Q: What does r²SCAN give for Cu2Be2GeO5 (Cmc21)?
A: The density is 5.17 g/cm³, the energy above competing phases is 249 meV/atom and the cohesive energy is 5.00 eV/atom.

Q: What does r²SCAN give for Ir3O5 (Pmn21)?
A: The density is 12.46 g/cm³, the energy above competing phases is 50 meV/atom, the cohesive energy is 5.29 eV/atom and the states at Fermi level is 0.52 per eV per atom.

Q: What does r2SCAN+rVV10 give for Co2Zn3Sb4 (P21/c)?
A: The density is 8.09 g/cm³, the energy above competing phases is 85 meV/atom, the cohesive energy is 2.95 eV/atom and the states at Fermi level is 0.19 per eV per atom.

Task: estimate the r²SCAN result for Rh(BF4)F2 (P21/m).
Answer: density 3.44 g/cm³, energy above competing phases 50 meV/atom and cohesive energy 4.47 eV/atom

Task: estimate the r²SCAN result for TaMo2C2 (Pbcn).
Answer: density 11.05 g/cm³, energy above competing phases 32 meV/atom, cohesive energy 7.21 eV/atom and states at Fermi level 0.41 per eV per atom

Task: estimate the r2SCAN+rVV10 result for YInW2N6 (P21/m).
Answer: density 8.07 g/cm³, energy above competing phases 37 meV/atom and cohesive energy 6.03 eV/atom

Q: What does r²SCAN give for Ru3Au5 (Pmmn)?
A: The density is 16.66 g/cm³, the energy above competing phases is 47 meV/atom, the cohesive energy is 4.45 eV/atom and the states at Fermi level is 0.53 per eV per atom.

Task: estimate the r²SCAN result for Sr3Mo2Al3 (Pmmn).
Answer: density 3.79 g/cm³ and cohesive energy 3.59 eV/atom

Task: estimate the r2SCAN+rVV10 result for Ti3NbAs5 (C2/m).
Answer: density 6.35 g/cm³, energy above competing phases 158 meV/atom, cohesive energy 4.87 eV/atom and states at Fermi level 0.45 per eV per atom

Q: What does r2SCAN+U+rVV10 give for K4Mg2OsTaO6F6 (I4/mmm)?
A: The density is 5.28 g/cm³ and the energy above competing phases is 7 meV/atom.

Task: estimate the r²SCAN result for ZrTaN3 (R-3).
Answer: density 8.56 g/cm³ and cohesive energy 7.07 eV/atom

Q: What does r2SCAN+U give for YNiO2 (C2/m)?
A: The density is 4.85 g/cm³ and the energy above competing phases is 298 meV/atom.

Task: estimate the r2SCAN+rVV10 result for GdIBr (P63mc).
Answer: density 6.10 g/cm³, energy above competing phases 13 meV/atom and cohesive energy 4.15 eV/atom

Task: estimate the r2SCAN+rVV10 result for PNO5 (P21).
Answer: density 2.45 g/cm³, energy above competing phases 39 meV/atom and cohesive energy 4.37 eV/atom

Task: estimate the r²SCAN result for Ba2SnMo2N4 (P1).
Answer: density 5.74 g/cm³, energy above competing phases 72 meV/atom, cohesive energy 4.95 eV/atom and states at Fermi level 0.31 per eV per atom

Q: What does r2SCAN+D4 give for Sb (R-3m)?
A: The density is 6.23 g/cm³ and the states at Fermi level is 0.135 per eV per atom.
Experiment gives Sb (grey, R-3m) a density of 6.68 g/cm³ (293 K).